DFT results

Ca₄Cu₃AgCo₂O₄S₄ in #21
functional: BEEF-vdW
remark: doubtful: it includes the strain energy of another functional's geometry
formation energy referenced to the I4/mmm phases of Ca₂Cu₂CoO₂S₂ and Ca₂Ag₂CoO₂S₂: 16.92 meV atom⁻¹